Computed values

When the point defect Hf(Si) in Si (neutral, Hf relaxed off-center) is calculated with HSE06 (partly with r2SCAN force constants) + T-matrix (remark: not checked against measurements; from a small supercell, whose images affect the defect strongly), the lowest frequency of resonant phonon scattering, identified from phase shifts, sharp or broad is 1.4 THz.